Formula, Symmetry, Case, Functional, Volume [Å³/atom]
Ti2Co3Ir3, "R-3m, no. 166", "(1,1) superlattice", LDA, 12.5